DFT results

the aqueous half-reaction [WOF(OH)2(H2O)2] + H⁺ + e⁻ ⇌ [WF(OH)3(H2O)2] by r2SCAN-D4/SMD//B3LYP-D4 with no outer waters (remark: the same calculation in ωB97M-V/SMD missed its lab check; the method's mean absolute error on like measurements is 0.26 V) => standard half-cell reduction potential versus SHE -1.15 V
half-reaction [WOF₃(H₂O)₂](aq) + H⁺(aq) + e⁻ ⇌ [WF₃(OH)(H₂O)₂](aq) by ωB97M-V/SMD//B3LYP-D4 with 12 explicit outer waters (remark: the method's mean absolute error on like measurements is 0.19 V) => standard half-cell reduction potential versus SHE -0.78 V